First-principles data

* NbPtTe₅ (Cmcm): r2SCAN+rVV10 electron occupation of the 5d subshell per platinum atom 8.9, mean energy of the filled platinum 5d states measured from the Fermi level -3.94 eV, electron occupation of the 4d subshell per niobium atom 4.3, mean energy of the filled niobium 4d states measured from the Fermi level -2.69 eV, electron occupation of the 5s subshell per tellurium atom 1.8, mean energy of the filled tellurium 5s states measured from the Fermi level -11.45 eV
* LaEuCuO₄ (I4mm): HSE06 hybrid DFT computed energy band gap 2.4 eV
* BaSm₂PdO₅ (P4/mbm): r2SCAN shifted to the HSE06 gap (remark: 4f levels left out) absorption threshold for vertical transitions at α = 1 μm⁻¹ 4.15 eV, computed absorption onset energy minus bandgap 0.12 eV, absorption threshold for vertical transitions at α = 10 μm⁻¹ 4.26 eV, absorption coefficient at 589 nm from direct transitions 0.00 per μm, limiting efficiency of a 0.5-micrometre-thick solar cell based on the direct absorption spectrum 0.0 %
* ZrCo₂Cu (P4/mmm): r2SCAN meta-GGA E_form 0.0 eV/atom
* K₃MoF₈ (C2/c): r2SCAN+U electron occupation of the 3p subshell per potassium atom 6.0, VBM-referenced center of mass of the occupied K 3p partial DOS -11.20 eV, electron occupation of the 4d subshell per molybdenum atom 3.1, VBM-referenced center of mass of the occupied Mo 4d partial DOS -4.76 eV, electron occupation of the 2p subshell per fluorine atom 5.6, VBM-referenced center of mass of the occupied F 2p partial DOS -3.30 eV
* C₈H₁₂ClN₃O₃S (P2₁): r2SCAN+rVV10 E_hull 204 meV per atom, E_coh 4.53 eV/atom, crystal density 1.68 g/cm^3
* Cs2RbPaSe4 (P2/m): r2SCAN+rVV10 shifted to the HSE06 gap 589 nm refractive index along an indicatrix axis inclined at 50° to a 2.17, refractive index for 589 nm light polarised parallel to the b-axis 2.43, n at 589 nm along the indicatrix axis 32° from the crystallographic c axis 2.46
* cubic Cs₂AgSbBr₆: r2SCAN+rVV10 mean Bader effective charge QB of Cs 0.87 e, mean Bader effective charge QB of Ag 0.55 e, mean Bader effective charge QB of Sb 1.39 e, mean Bader effective charge QB of Br -0.61 e
* ordered Na₁.₅Li₀.₅PuS₃ (C2/m): r2SCAN meta-GGA electron effective mass me* at 6° from a 5.6 m₀, electron m* (∥ b) 29 m₀, conduction-band effective mass at 6° from the normal to the (001) plane 44 m₀
* Tl4Nb2S11 (P-1): r2SCAN+rVV10 elastic shear modulus 7.5 GPa, Young's modulus E 20.2 GPa, Poisson ratio (ν) 0.35, crystal density 5.22 g/cm^3, bulk modulus under hydrostatic loading 22.5 GPa, Ranganathan–Ostoja-Starzewski anisotropy index 3.0
* Sr₂MnTaO₆ (I4/mmm): HSE06 hybrid DFT computed minimum vertical gap between the valence and conduction bands 2.85 eV, computed electronic band gap Eg with SOC included 2.46 eV
* C8H9F8N4NiP (P4/nmm): r2SCAN+rVV10 electron occupation of the 2p subshell per nitrogen atom 3.2, VBM-referenced center of mass of the occupied N 2p partial DOS -5.07 eV, electron occupation of the 1s subshell per hydrogen atom 0.6, VBM-referenced center of mass of the occupied H 1s partial DOS -6.56 eV, electron occupation of the 2p subshell per fluorine atom 5.6, VBM-referenced center of mass of the occupied F 2p partial DOS -4.95 eV
* C₁₄H₁₅NO₂ (P2₁): r2SCAN+rVV10 electron occupation of the 2p subshell per nitrogen atom 3.6, VBM-referenced center of mass of the occupied N 2p partial DOS -6.31 eV
* Rb₃Ac₂NpSe₆ (C2/m): r2SCAN+rVV10 net magnetization 0.11 T
* C9H10Cl2CuN2 (P-1): HSE06 hybrid DFT computed minimum vertical gap between the valence and conduction bands 3.12 eV
* AgCdSb (F-43m): r2SCAN+rVV10 second-order elastic constant C11 80.5 GPa, second-order elastic constant C12 67.9 GPa, second-order elastic constant C44 17.3 GPa
* VRuAs (Pnma): r2SCAN meta-GGA mean atomic volume 15 Å3/atom
* Er3Os4Ge13 (Pm-3n): r2SCAN meta-GGA electron occupation of the 4p subshell per germanium atom 2.6, mean energy of the filled germanium 4p states measured from the Fermi level -3.56 eV
* Sr₂NiRh₃Sb₄ (P-4m2): r2SCAN meta-GGA principal EFG component Vzz at the Sr site 1.17 ×10²¹ V/m², asymmetry parameter η of the Sr EFG tensor 0.67, magnitude of e²qQ/h at the Sr site 8.64 MHz, highest zero-field quadrupole resonance frequency of the Sr nuclei 1.39 MHz, principal EFG component Vzz at the Ni site -0.34 ×10²¹ V/m², asymmetry parameter η of the Ni EFG tensor 0.00
* ScIr6Ga5 (Cmmm): r2SCAN meta-GGA density of states at the Fermi energy including spin-orbit interaction 0.28 per eV per atom
* Ni₂FeGeO₆ (P1): r2SCAN+U E_hull 69 meV per atom, crystal density 5.90 g/cm^3
* Li₂FeWO₆ (P1): r2SCAN+U shifted to the HSE06 gap computed absorption onset energy minus bandgap 0.15 eV, absorption threshold for vertical transitions at α = 10 μm⁻¹ 1.84 eV, absorption coefficient at 589 nm from direct transitions 14 per μm, limiting efficiency of a 0.5-micrometre-thick solar cell based on the direct absorption spectrum 27.8 %
* TiCo₄Pt (F-43m): r2SCAN meta-GGA reflectance trough wavelength 450 nm, reflectance at the local minimum of the reflection spectrum 53 %
* Y2AuIn (P4/mmm): r2SCAN meta-GGA mean atomic volume 25 Å3/atom